- NbNBr [P3m1]: PBE+D3(BJ) lattice constant a 3.306 Å, lattice constant c 5.516 Å, density 5.941 g/cm³, mean distance to the nearest neighbour 2.275 Å, mean spacing of the layers 5.516 Å
- IrCuAl3 [P3m1]: GGA-PBE lattice constant a 4.213 Å, lattice constant c 5.071 Å, density 7.173 g/cm³, mean distance to the nearest neighbour 2.492 Å, shortest distance between two atoms 2.480 Å
- SrCd2P2, film with its surfaces parallel to the (0001) planes, about 15 Å thick (on the ordered crystal's own axes): GGA-PBE lattice constant a 4.384 Å, mean distance to the nearest neighbour 2.728 Å, height between the outermost atoms 12.34 Å
- Sn4SiGe3 [P3m1], In_Sn (next to 3 Ge and 1 Sn), under +3% of biaxial strain in the (0001) plane (on the ordered crystal's own axes), 25% In: GGA-PBEsol lattice constant a 4.414 Å, lattice constant c 14.04 Å, mean distance from the doped site to its 4 nearest neighbours 2.716 Å, change in volume per atom 0.677 %
- barium dioxide (BaO2) [Immm], under -1.6% of biaxial strain in the (100) plane: GGA-PBEsol lattice constant a 3.713 Å, lattice constant b 3.823 Å, lattice constant c 6.644 Å
- In4GaAl2P7 [R3m], Zn_In (site 3 of 4), 25% Zn: GGA-PBEsol lattice constant a 3.981 Å, lattice constant c 68.13 Å, mean distance from the doped site to its 4 nearest neighbours 2.380 Å, change in volume per atom -3.789 %
- InSbTe3 [R3m]: PBE+D3(BJ) lattice constant a 4.281 Å, lattice constant c 29.16 Å, density 6.669 g/cm³, mean distance to the nearest neighbour 2.984 Å, mean spacing of the layers 9.719 Å
- AlBAs2 [I212121]: GGA-PBEsol lattice constant a 5.247 Å, lattice constant b 5.368 Å, lattice constant c 20.29 Å
- InMn2AlGe2 [P4mm]: GGA-PBE lattice constant a 4.007 Å, lattice constant c 6.117 Å
- MgZn3S4 [Pm]: GGA-PBEsol lattice constant a 6.279 Å, lattice constant b 3.833 Å, lattice constant c 6.662 Å
- cubic gallium(III) antimonide, Se_Sb, 12.5% Se: GGA-PBE lattice constant a 6.209 Å, mean distance from the doped site to its 4 nearest neighbours 2.668 Å, change in volume per atom -0.256 %
- WGeSi [Amm2], Mn_W (site 2 of 3), 25% Mn: GGA-PBE lattice constant a 9.223 Å, lattice constant b 4.619 Å, lattice constant c 8.029 Å, mean distance from the doped site to its 10 nearest neighbours 2.653 Å, change in volume per atom -2.119 %
- Co3NiSi4 [R3], Pt_Ni, 1 in 4: GGA-PBEsol lattice constant a 6.249 Å, lattice constant c 7.708 Å, mean distance from the doped site to its 13 nearest neighbours 2.593 Å, change in volume per atom 1.918 %
- SiGe [R-3m], Al_Si, under -1% of biaxial strain in the (0001) plane ({111} on the underlying cubic axes), 7.14% Al: GGA-PBEsol lattice constant a 3.893 Å, lattice constant c 19.39 Å, mean distance from the doped site to its 4 nearest neighbours 2.435 Å, change in volume per atom 0.829 %
- Tl3NbS2Se2 [Fmm2], P_Se, under -2.4% of biaxial strain in the (001) plane (on the ordered crystal's own axes), 12.5% P: GGA-PBEsol lattice constant a 10.21 Å, lattice constant b 10.97 Å, lattice constant c 7.761 Å, mean distance from the doped site to its nearest neighbour 2.381 Å, change in volume per atom -1.088 %
- aluminium antimonide (AlSb) [P3m1], Sn_Sb, under -0.75% of biaxial strain in the (0001) plane, 1 in 18: GGA-PBEsol lattice constant a 4.317 Å, lattice constant c 7.172 Å, mean distance from the doped site to its 4 nearest neighbours 2.632 Å, change in volume per atom 0.261 %
- MgZn2O3 [Cm]: r²SCAN lattice constant a 11.77 Å, lattice constant b 3.259 Å, lattice constant c 7.647 Å
- GaAlNAs [Pmc21], O_N, 25% O: GGA-PBE lattice constant a 3.608 Å, lattice constant b 6.249 Å, lattice constant c 5.924 Å, mean distance from the doped site to its 4 nearest neighbours 2.087 Å, change in volume per atom 1.709 %
- elemental selenium (Se) [P3121], As_Se, 1 in 27: PBE+D3(BJ) lattice constant a 4.036 Å, lattice constant c 5.109 Å, mean distance from the doped site to its 2 nearest neighbours 2.474 Å, change in volume per atom -2.156 %
- TiSn2S6 [P-3m1], Ta_Ti, 1 in 4: PBE+D3(BJ) lattice constant a 3.574 Å, lattice constant c 17.24 Å, mean distance from the doped site to its 6 nearest neighbours 2.481 Å, change in volume per atom -0.072 %
- Pt3S2Se4 [C2/m], Cl_Se, 1 in 12: PBE+D3(BJ) lattice constant a 6.405 Å, lattice constant b 11.09 Å, lattice constant c 4.894 Å, mean distance from the doped site to its 3 nearest neighbours 2.605 Å, change in volume per atom 0.346 %
- Zr3Ni3Sb4 [I-43d], Ir_Ni, 1 in 12: r²SCAN lattice constant a 9.128 Å, mean distance from the doped site to its 8 nearest neighbours 2.720 Å, change in volume per atom 1.174 %
- ZnSb2 [Pa-3]: LDA lattice constant a 6.550 Å, density 7.300 g/cm³, mean distance to the nearest neighbour 2.713 Å, shortest distance between two atoms 2.713 Å
- InAlSb2 [R3m]: r²SCAN lattice constant a 4.501 Å, lattice constant c 22.07 Å